Calculated properties

formula; symmetry; theory; result
Ac2NiO4; I4/mmm; HSE; "calculated smallest direct gap 3.45 eV; calculated E_gap with SO coupling 3.03 eV"
Ag2InF6; P21/c, No. 14; HSE; calculated single-spin-channel band gap 4.30 eV